crystal, symmetry, functional, density [g/cm³], cohesive energy [eV/atom]
orthorhombic Be2AlPN4, Pmn21, r2SCAN+rVV10, 3.28, 5.64